RPBE on r2SCAN geometries run on Nb (space group Im-3m, No. 229), interstitial Ir (Ir_i) diffusion (remark: not checked against measurements) finished: solution energy at the highest saddle point, relative to bulk Ir = 1.96 eV
PBEsol on r2SCAN geometries run on hafnium boride (HfB2) (space group P6/mmm, No. 191), interstitial Mn (Mn_i) diffusion (remark: not checked against measurements; may not be converged with the cell's size) finished: solution energy at the highest saddle point, relative to bulk Mn = 10.00 eV